At the r²SCAN level, Ba6InAl in I4/mmm shows a Ba 5d partial density of states at the Fermi level per eV per Ba atom of 0.60, an In 5s partial density of states at the Fermi level per eV per In atom of 0.040, an In 5p partial density of states at the Fermi level per eV per In atom of 0.56 and an Al 3p partial density of states at the Fermi level per eV per Al atom of 0.58.